DFT results

Ag2GaBS4 [I-4, tetragonal] was studied in HSE06 hybrid DFT, where its calculated minimum vertical gap between the valence and conduction bands equals 2.93 eV, its calculated E_gap with SO coupling equals 2.77 eV, its density equals 4.67 g/cm^3 and its energy relative to competing phases equals 30 meV per atom.
Within the study of a defect (r2SCAN, against HSE06's band edges), N at an interstitial site in AgCuHgSnTe4 [I-4, tetragonal] is found to have an E_form (mid-gap Fermi level, growth conditions favoring the defect) of 3.83 eV and an interstitial formation energy at mid-gap (elemental reference) of 2.80 eV.
Within r2SCAN meta-GGA, the (001) surface of Li2Sn2S3 [C2/m] (remark: on (001), next to S and Sn) is found to have a H2 dissociation barrier starting from the gas-phase molecule at the r2SCAN level of 1.012 eV, a r2SCAN transition-state energy for H2 dissociation of 1.01 eV and a r²SCAN co-adsorption energy of adjacent H2 fragments of 0.98 eV.
Within r2SCAN+rVV10, S at an interstitial site in RbIr2Sb2 [I4/mmm, tetragonal] is found to have an interstitial sulfur binding energy of 0.34 eV, a ΔV on adding one S atom of 35.9 Å3 and a change in total magnetic moment of the cell on adding one S atom of 0.00 μ_B.
Within r2SCAN meta-GGA, SrAg2In5 [Immm, orthorhombic] is found to have a density of 7.24 g/cm^3, an energy relative to competing phases of 22 meV per atom, a crystal binding energy relative to isolated atoms of 2.70 eV/atom and a DOS at the Fermi level of 0.32 per eV per atom.
Within r2SCAN+rVV10, for its lowest face, stannite Cu2HgGeS4 [I-42m] is found to have a surface formation energy per unit area of 0.53 J/m^2 and an ionization potential of the surface of 5.10 eV.
The (01-15) surface of P4O9 [R-3c] was studied in r2SCAN+rVV10, where its surface energy equals 0.23 J/m^2.
KCr3O8 [C2/m, monoclinic] was studied in HSE06 hybrid DFT, where its ΔEf equals -1.76 eV/atom.
Within the study of a defect (r2SCAN, against HSE06's band edges), Fe on B's site in zinc-blende BP [F-43m] is found to have an E_form (mid-gap Fermi level, growth conditions favoring the defect) of 2.86 eV.
the Cd3ZnS4(102) surface [I-42m, tetragonal] was studied in r2SCAN meta-GGA, where its molecular H2 adsorption energy (DFT, r2SCAN) equals -0.07 eV.
Within r2SCAN+rVV10, SbTe2F6 [P-1, triclinic] is found to have a bulk modulus K of 21 GPa.
Within HSE06 hybrid DFT, GeSiTe3 [P-31m] is found to have a ΔEf of -0.07 eV/atom.